DFT-HSE06 gives Si_O in O-Al glass (40 at.% Al, balance O) (average over sites) (remark: this method failed its lab check; a learned potential made the glass) a charge-state transition level (+1/+2) referenced to the VBM of 3.82 eV, a charge-state transition level (+1/+2) under the CBM of 1.64 eV, a charge-state transition level (0/+1) referenced to the VBM of 3.54 eV, a charge-state transition level (0/+1) under the CBM of 1.92 eV, a charge-state transition level (-1/0) referenced to the VBM of 5.11 eV and a charge-state transition level (-1/0) under the CBM of 0.36 eV.
DFT-HSE06 predicts that C_i in O-La glass (40 at.% La, balance O) (average over sites) (remark: this method failed its lab check; a learned potential made the glass; often metastable) has a charge-state transition level (0/+1) referenced to the VBM of 3.54 eV, a charge-state transition level (0/+1) under the CBM of 1.25 eV, a charge-state transition level (-1/0) referenced to the VBM of 3.31 eV, a charge-state transition level (-1/0) under the CBM of 1.48 eV, a charge-state transition level (-2/-1) referenced to the VBM of 3.41 eV and a charge-state transition level (-2/-1) under the CBM of 1.38 eV.
DFT-r2SCAN predicts that Li_Zr in O-Zr glass (33.3 at.% Zr, balance O) (average over sites) (remark: the same calculation in HSE06 failed its lab check; a learned potential made the glass) has a charge-state transition level (-2/-1) referenced to the VBM of 1.13 eV, a charge-state transition level (-3/-2) referenced to the VBM of 0.54 eV and a charge-state transition level (-3/-1) referenced to the VBM of 0.84 eV.
DFT-r2SCAN predicts that C_Zn in O-In-Ga-Zn glass (14.3 at.% In, 14.3 at.% Ga and 14.3 at.% Zn, balance O) (average over sites) (remark: the same calculation in HSE06 failed its lab check; a learned potential made the glass) has a charge-state transition level (0/+2) referenced to the VBM of 2.02 eV.
DFT-r2SCAN predicts that Ga_Y in O-Y glass (40 at.% Y, balance O) (average over sites) (remark: the same calculation in HSE06 failed its lab check; a learned potential made the glass) has a charge-state transition level (0/+1) referenced to the VBM of 0.27 eV, a charge-state transition level (-1/0) referenced to the VBM of 3.50 eV, a charge-state transition level (-2/-1) referenced to the VBM of 2.70 eV and a charge-state transition level (-2/0) referenced to the VBM of 3.10 eV.
DFT-r2SCAN gives Hf on Ta's site in amorphous Ta2O5 (mean over sites) (remark: the same calculation in HSE06 failed its lab check; a learned potential made the glass) a charge-state transition level (-1/0) referenced to the VBM of 0.23 eV and a charge-state transition level (-2/-1) referenced to the VBM of 3.81 eV.
DFT-HSE06 gives As_N in Si3N4 glass (average over sites) (remark: this method failed its lab check in oxides; a learned potential made the glass; the carrier often lies away from the defect) a charge-state transition level (-1/0) referenced to the VBM of 3.17 eV and a charge-state transition level (-1/0) under the CBM of 1.04 eV.
DFT-HSE06 predicts that La on Si's site in amorphous SiO2 (mean over sites) (remark: this method failed its lab check; a learned potential made the glass; HSE06 spreads holes too much in silica) has a charge-state transition level (-1/0) referenced to the VBM of 2.52 eV and a charge-state transition level (-1/0) under the CBM of 4.98 eV.
DFT-HSE06 predicts that Cl_O in O-Zr-Si glass (16.7 at.% Zr and 16.7 at.% Si, balance O) (average over sites) (remark: this method failed its lab check; a learned potential made the glass; the carrier often lies away from the defect) has a charge-state transition level (-1/+1) referenced to the VBM of 4.39 eV and a charge-state transition level (-1/+1) under the CBM of 1.17 eV.
DFT-r2SCAN gives Mg_i in O-Ga glass (40 at.% Ga, balance O) (average over sites) (remark: the same calculation in HSE06 failed its lab check; a learned potential made the glass; only 1 of 6 sites gave a value) a charge-state transition level (+1/+2) referenced to the VBM of 2.79 eV and a charge-state transition level (0/+1) referenced to the VBM of 2.43 eV.
DFT-r2SCAN predicts that Mo_Te in O-Te glass (33.3 at.% Te, balance O) (average over sites) (remark: the same calculation in HSE06 failed its lab check; a learned potential made the glass) has a charge-state transition level (+1/+2) referenced to the VBM of 1.87 eV, a charge-state transition level (0/+1) referenced to the VBM of 1.74 eV, a charge-state transition level (-1/0) referenced to the VBM of 2.33 eV, a charge-state transition level (0/+2) referenced to the VBM of 1.81 eV, a charge-state transition level (-1/+1) referenced to the VBM of 2.04 eV and a charge-state transition level (-1/+2) referenced to the VBM of 1.98 eV.
DFT-HSE06 predicts that Si_O in O-La-Si glass (18.2 at.% La and 18.2 at.% Si, balance O) (average over sites) (remark: this method failed its lab check; a learned potential made the glass) has a charge-state transition level (+1/+2) referenced to the VBM of 4.08 eV, a charge-state transition level (+1/+2) under the CBM of 1.75 eV, a charge-state transition level (0/+1) referenced to the VBM of 3.45 eV, a charge-state transition level (0/+1) under the CBM of 2.39 eV, a charge-state transition level (-1/0) referenced to the VBM of 4.83 eV and a charge-state transition level (-1/0) under the CBM of 1.01 eV.
DFT-r2SCAN gives Ti_Hf in O-Al-Hf glass (25 at.% Al and 12.5 at.% Hf, balance O) (average over sites) (remark: the same calculation in HSE06 failed its lab check; a learned potential made the glass) a charge-state transition level (0/+1) referenced to the VBM of 0.27 eV, a charge-state transition level (-1/0) referenced to the VBM of 3.18 eV and a charge-state transition level (-2/-1) referenced to the VBM of 4.38 eV.
DFT-HSE06 gives Ti_Si in O-Hf-Si glass (16.7 at.% Hf and 16.7 at.% Si, balance O) (average over sites) (remark: this method failed its lab check; a learned potential made the glass; the carrier often lies away from the defect) a charge-state transition level (0/+1) referenced to the VBM of 0.66 eV and a charge-state transition level (0/+1) under the CBM of 5.27 eV.
DFT-HSE06 gives Co_i in Al-N glass (50 at.% N, balance Al) (average over sites) (remark: this method failed its lab check in oxides; a learned potential made the glass; often metastable) a charge-state transition level (+2/+3) referenced to the VBM of -0.18 eV and a charge-state transition level (+2/+3) under the CBM of 3.69 eV.
DFT-HSE06 gives W_Ti in O-Ti glass (33.3 at.% Ti, balance O) (average over sites) (remark: this method failed its lab check; a learned potential made the glass) a charge-state transition level (+1/+2) referenced to the VBM of 3.41 eV, a charge-state transition level (+1/+2) under the CBM of 0.83 eV, a charge-state transition level (0/+1) referenced to the VBM of 3.66 eV, a charge-state transition level (0/+1) under the CBM of 0.59 eV, a charge-state transition level (0/+2) referenced to the VBM of 3.53 eV and a charge-state transition level (0/+2) under the CBM of 0.71 eV.
DFT-r2SCAN predicts that N on O's site in amorphous Al2SiO5 (mean over sites) (remark: the same calculation in HSE06 failed its lab check; a learned potential made the glass) has a charge-state transition level (0/+1) referenced to the VBM of 0.28 eV, a charge-state transition level (-1/0) referenced to the VBM of 1.61 eV and a charge-state transition level (-1/+1) referenced to the VBM of 0.95 eV.
DFT-HSE06 predicts that Cu_i in O-Sr-Ti glass (20 at.% Sr and 20 at.% Ti, balance O) (average over sites) (remark: this method failed its lab check; a learned potential made the glass; the carrier often lies away from the defect) has a charge-state transition level (0/+1) referenced to the VBM of 3.91 eV, a charge-state transition level (0/+1) under the CBM of 0.90 eV, a charge-state transition level (-1/0) referenced to the VBM of 4.05 eV, a charge-state transition level (-1/0) under the CBM of 0.76 eV, a charge-state transition level (-1/+1) referenced to the VBM of 3.98 eV and a charge-state transition level (-1/+1) under the CBM of 0.83 eV.
DFT-HSE06 predicts that C_O in O-Zr-Al glass (18.2 at.% Zr and 18.2 at.% Al, balance O) (average over sites) (remark: this method failed its lab check; a learned potential made the glass) has a charge-state transition level (+1/+2) referenced to the VBM of 2.88 eV, a charge-state transition level (+1/+2) under the CBM of 2.39 eV, a charge-state transition level (0/+1) referenced to the VBM of 3.13 eV, a charge-state transition level (0/+1) under the CBM of 2.14 eV, a charge-state transition level (-1/0) referenced to the VBM of 3.56 eV and a charge-state transition level (-1/0) under the CBM of 1.71 eV.
DFT-HSE06 predicts that Hf_Al in O-Al-Mg glass (28.6 at.% Al and 14.3 at.% Mg, balance O) (average over sites) (remark: this method failed its lab check; a learned potential made the glass) has a charge-state transition level (0/+1) referenced to the VBM of 4.98 eV, a charge-state transition level (0/+1) under the CBM of 0.19 eV, a charge-state transition level (-1/0) referenced to the VBM of 4.78 eV, a charge-state transition level (-1/0) under the CBM of 0.40 eV, a charge-state transition level (-1/+1) referenced to the VBM of 4.88 eV and a charge-state transition level (-1/+1) under the CBM of 0.30 eV.
DFT-r2SCAN predicts that Ta_Hf in O-La-Hf glass (18.2 at.% La and 18.2 at.% Hf, balance O) (average over sites) (remark: the same calculation in HSE06 failed its lab check; a learned potential made the glass) has a charge-state transition level (0/+1) referenced to the VBM of 3.63 eV, a charge-state transition level (-1/0) referenced to the VBM of 3.64 eV and a charge-state transition level (-1/+1) referenced to the VBM of 3.64 eV.
DFT-HSE06 predicts that Ni_Al in Al-O-N glass (42.9 at.% O and 14.3 at.% N, balance Al) (average over sites) (remark: this method failed its lab check in oxides; a learned potential made the glass; the carrier often lies away from the defect) has a charge-state transition level (0/+1) referenced to the VBM of 0.80 eV and a charge-state transition level (0/+1) under the CBM of 3.77 eV.
DFT-r2SCAN gives La_Ge in O-Ge glass (33.3 at.% Ge, balance O) (average over sites) (remark: the same calculation in HSE06 failed its lab check; a learned potential made the glass) a charge-state transition level (-1/0) referenced to the VBM of 1.54 eV.
DFT-HSE06 gives Si_Sc in O-Sc glass (40 at.% Sc, balance O) (average over sites) (remark: this method failed its lab check; a learned potential made the glass) a charge-state transition level (-1/+1) referenced to the VBM of 4.75 eV and a charge-state transition level (-1/+1) under the CBM of 0.73 eV.
DFT-r2SCAN gives N_i in O-La-Al glass (20 at.% La and 20 at.% Al, balance O) (average over sites) (remark: the same calculation in HSE06 failed its lab check; a learned potential made the glass) a charge-state transition level (0/+1) referenced to the VBM of 1.41 eV, a charge-state transition level (-1/0) referenced to the VBM of 1.84 eV, a charge-state transition level (-2/-1) referenced to the VBM of 2.45 eV, a charge-state transition level (-3/-2) referenced to the VBM of 2.11 eV, a charge-state transition level (-1/+1) referenced to the VBM of 1.62 eV and a charge-state transition level (-3/-1) referenced to the VBM of 2.28 eV.
DFT-HSE06 gives Fe_i in Si-N-O glass (40 at.% N and 20 at.% O, balance Si) (average over sites) (remark: this method failed its lab check in oxides; a learned potential made the glass) a charge-state transition level (+1/+2) referenced to the VBM of 1.62 eV, a charge-state transition level (+1/+2) under the CBM of 3.06 eV, a charge-state transition level (0/+1) referenced to the VBM of 2.43 eV, a charge-state transition level (0/+1) under the CBM of 2.25 eV, a charge-state transition level (0/+2) referenced to the VBM of 2.03 eV and a charge-state transition level (0/+2) under the CBM of 2.66 eV.